First-principles data

With LAK on r2SCAN geometries, we obtain for an H atom (of a hydroxyl; nearest O at 1.016 and 1.61 Å; its O has Zn at 1.88 Å (which has 4 O), In at 2.13 Å (5 O)) at interstitial H (charge +1; as a hydroxyl; nearest metals Zn at 2.3 Å, In at 2.7 Å, Zn at 2.8 Å, In at 2.9 Å and Zn at 3.0 Å) in amorphous indium zinc oxide with an atomic In:Zn ratio of 1:2 (remark: such values missed their lab check, which had only other elements; a learned potential made the glass; includes a lasting rearrangement of the glass) a quadrupole coupling C_Q of ²H of 0.154 MHz and a field-gradient asymmetry η of 0.08.

With r²SCAN, we obtain for an H atom (neighbours In at 1.80 Å (which has 4 O), In at 2.12 Å (5 O); nearest O at 2.27 and 2.66 Å) at an O vacancy with one H 3.1 Å away (charge -1; as H on metal; the missing O was bonded to 4 In; the metals nearest to the vacant site are In at 1.7 Å, In at 1.9 Å, In at 2.2 Å, In at 3.1 Å and In at 3.7 Å) in amorphous oxide with a metal composition of In:Ga:Zn = 10:1:1 (remark: such values missed their lab check, which had only other elements; a learned potential made the glass; it may ionize in a larger cell; metals trap two of the electrons, and in HSE06 such forms are almost never as stable as charge +1) a quadrupole coupling C_Q of ²H of 0.064 MHz and a field-gradient asymmetry η of 0.10.

Calculations on an H atom (neighbours In at 1.85 Å (which has 5 O), In at 1.92 Å (5 O); nearest O at 2.82 and 2.83 Å) at an O vacancy holding one H (charge -1; as H on metal; the missing O was bonded to 2 In and 1 Ga; nearest metals In at 1.9 Å, In at 2.0 Å, Ga at 2.8 Å, In at 3.4 Å and In at 3.4 Å) in amorphous indium gallium oxide with an atomic In:Ga ratio of 2:1 with r²SCAN (remark: such values missed their lab check, which had only other elements; a learned potential made the glass; it may ionize in a larger cell; metals trap two of the electrons, and in HSE06 such forms are almost never as stable as charge +1; includes a lasting rearrangement of the glass) yield a quadrupole coupling C_Q of ²H of 0.067 MHz and a field-gradient asymmetry η of 0.12.

Calculations on an H atom (neighbours Ga at 1.65 Å (which has 4 O), Ga at 1.80 Å (5 O); nearest O at 2.23 and 2.36 Å) at interstitial H (charge -1; as H on metal; nearest metals Ga at 1.7 Å, Ga at 1.8 Å, Ga at 2.6 Å, Ga at 2.9 Å and Ga at 3.2 Å) in amorphous Ga2O3 with HSE06 on r2SCAN geometries (remark: such values missed their lab check, which had only other elements; a learned potential made the glass; usually not the lowest form at this charge) yield a quadrupole coupling C_Q of ²H of 0.085 MHz and a field-gradient asymmetry η of 0.05.